Simulation summary

Compound & Symmetry & Functional & Remark & ΔE$_f$ [eV/atom] \\
\hline
AgGa$_2$PtTi$_2$ & P-6m2, No. 187 & HSE & doubtful: it includes the strain energy of another functional's geometry & -0.54 \\
HfPtSe$_2$Te$_2$ & Pm, No. 6 & DFT-LDA & - & -0.67 \\
AlFe$_2$Ge & P4/mmm, No. 123 & r²SCAN & - & 0.03 \\
Ca$_2$S$_5$W & C2, No. 5 & DFT-LDA & doubtful: it includes the strain energy of another functional's geometry & -1.25 \\
LaTiN2 & R-3m & HSE & - & -1.42 \\
Au$_4$La$_3$LuO$_4$ & I4mm, No. 107 & OFR2 & - & -2.29 \\
TiIrCo2 & P4/mmm & rMS-RPBEl & - & -0.43 \\
GaIr$_2$LaTi & I-4m2, No. 119 & GGA-PBEsol & - & -0.74 \\
Cs2AuCl & R-3m & vdW-DF2 & - & -1.50 \\
GaIrLiNb & F-43m, No. 216 & RPA@r²SCAN & - & -0.62 \\
ordered MgSe$_{0.75}$Te$_{0.25}$ & Cm, No. 8 & r²SCAN & - & -1.35 \\
ordered W$_{1.5}$Mo$_{1.5}$AlC$_2$ & P3m1, No. 156 & PET-MAD-S 1.6 (machine-learned potential) & - & -0.02 \\
SrAgZnGa & R3m & HSE & doubtful: it includes the strain energy of another functional's geometry & -0.26 \\
AlAs$_3$Ga$_4$N$_2$ & C2, No. 5 & GGA-PBEsol & - & -0.35 \\
Ca$_2$Hf$_3$O$_8$ & C2/m, No. 12 & r²SCAN+D3(BJ)-ATM & doubtful: it includes the strain energy of another functional's geometry & -3.66 \\
Al7GaC2O8 & Cm & r²SCAN+D4 & doubtful: it includes the strain energy of another functional's geometry & -2.42 \\